Calculated properties

| formula | space group | system | functional | remark | result |
|---|---|---|---|---|---|
| adsorbate-free β-Si$_{3}$N$_{4}$(0001) surface | - | band of the symmetric N-C stretch of CH3 bonded to N (mixed with the rock of CH3 bonded to N; Si-N stretch of N bonded to two C and Si; one mode per cell) at the reacting site after the step SiMe3(NMe2) → SiMe3* + NMe2*, 1.5 nm² supercell | PBEsol | the product may have lower forms | mean bond distance of the stretching bonds 1.447 Å |
| HfZrO$_{4}$ | P$\bar{1}$ | substitutional Ga impurity at the Hf site, ordered alloy | DD-RSH-CAM | this method missed its lab check | (+/-) transition level above the valence band 1.87 eV; (+/-) transition level below the conduction band 4.66 eV |
| gaseous Ni(CO)(PF3) | - | name: carbonyl(trifluorophosphine)nickel | binary-encounter-Bethe (BEB) theory on G0W0 levels//ωB97X-D3(BJ) | not checked against measurements | total EI cross section (8 eV) 0.00442 Å²; total EI cross section (10 eV) 0.479 Å²; total EI cross section (12 eV) 0.997 Å²; total EI cross section (15 eV) 1.75 Å²; total EI cross section (20 eV) 3.61 Å²; total EI cross section (30 eV) 7.40 Å² |
| bare Ru(0001) | - | band of the symmetric C-H stretch of CH3 bonded to O (one mode per cell) at the reacting site before the step OMe* → O* + CH3* (earlier: OMe is adsorbed alone), 1.0 nm² cell | rev-vdW-DF2 | - | mean bond distance of the stretching bonds 1.102 Å |
| non-crystalline In–Ga–Zn oxide with [In]:[Ga]:[Zn] = 3:2:1 | - | O atom (neighbours Ga at 1.91 Å (which has 5 O), Zn at 1.97 Å (4 O), Ga at 1.98 Å (4 O), In at 2.23 Å (6 O); 2.34 Å from the defect) at an O vacancy (charge 0; the missing O was bonded to 1 In, 2 Ga and 1 Zn; nearest metals In at 1.6 Å, Ga at 1.6 Å, Ga at 2.7 Å, Zn at 3.1 Å and Ga at 3.2 Å) | LAK ΔSCF on r2SCAN geometries | not checked against measurements; a learned potential made the glass; the structure isn't a minimum in HSE06 | oxygen 1s core-level binding energy minus its mean value in the film without defects 0.27 eV |
| amorphous ternary oxide containing indium and gallium in a mole ratio of 3 to 1 | - | In atom (bonded to 5 O at 2.10 to 2.23 Å), defect-free quenched configuration #7 | HSE06 on r2SCAN geometries | such values missed their lab check, which had only other elements; a learned potential made the glass | ¹¹⁵In quadrupolar coupling constant C_Q 195 MHz |
| sinoite (Si$_{2}$N$_{2}$O) | - | H–vacancy complex (H$_\text{i}$–v$_\text{O}$), charge +1, atom: Si with 3 N at 1.69 Å and 1 H at 1.70 Å, 1.7 Å from the defect | HSE06 ΔSCF on r2SCAN geometries | such values missed their lab check; the H fills the vacancy; the frozen core may make Si's shifts 10 to 20% too large | binding-energy shift of the Si 2p photoemission peak from its position in the defect-free material 0.93 eV |
| reaction in which H$_{3}$PO$_{4}$ cleaves the Ti–N bond of Ti(OH)$_{3}$-NHTi(OH)$_{3}$, a model fragment of an oxidised titanium nitride surface, in an aqueous medium | - | microsolvated by 3 extra waters, 1 mol/L etchant, metal binds the entering ligand first | LC-ωPBE-D3(BJ)/SMD//B3LYP-D4 | this method missed its lab check; includes the metal's uptake of water; the metal may hold too few waters; forms with a further bridge, which can be much lower, were left out | relative Gibbs energy of the pre-reactive complex (25 °C, separated reactants as zero) -54.2 kJ mol⁻¹; G(TS1) − G(separated reactants) for Ti–O formation at 25 °C -36.0 kJ mol⁻¹; free energy at 25 °C of the intermediate with the bond unbroken and a new non-aqua ligand on the metal centre, relative to the isolated reactants -78.9 kJ mol⁻¹; Gibbs free energy of the product complex relative to the separated reactants at 25 °C -121.8 kJ mol⁻¹ |
| Ni substituting for Al at the Σ5 (310)[001] symmetric tilt grain boundary in CsCl-type RhAl | - | one solute atom per 0.84 nm² | PBEsol | not checked against measurements | change in Griffith work of interfacial separation per solute atom (Rice-Wang, negative if embrittling), solute at the energetically preferred site on either fracture surface 0.81 eV |
| Ge(111), with one F on each top Ge atom | - | etch step (*Ge)3GeF + MeOH(g) → (*Ge)3Ge(OCH3) + HF(g) (MeOH replacing F), 1.25 nm² cell | RPBE//r2SCAN+rVV10 | r2SCAN+rVV10 missed its lab check on barriers | energy barrier from the adsorbed state 0.47 eV; E$_{TS}$ relative to the separated reactants 0.57 eV; reverse reaction barrier with the products still adsorbed 0.30 eV; overall activation energy with desorption included, taken as the largest climb from any state to a later one 0.57 eV |
| AlN(0001) with 0.75 F per top-layer Al atom | - | C atom (bonded to H, N and C; C-N 1.35 Å, C-C 1.37 Å) of intact adsorbed pyridine, at a coverage of 1.00/nm² | r2SCAN ΔSCF on r2SCAN+rVV10 geometries | its lab check passed, but had no case like this; the slab has an unscreened polarization field; the slab's own field lowers the top's lines by roughly 0.55 eV against the substrate's; a bond of the surface opens | E$_{B}$(C 1s) (adsorbate-free surface E$_{vac}$ = 0, calibrated to one experimental line) 291.86 eV |
| wurtzite GaN | P6$_{3}$mc | Be–As complex (Be$_\text{i}$–As$_\text{N}$), charge +2, Cs symmetry, local vibrational mode: the 3rd highest of 7, mostly of atoms other than the defect's Be, in a phonon gap | HSE06 at r2SCAN's lattice | its lab check passed, but had no case like this | harm. freq. 502 1/cm |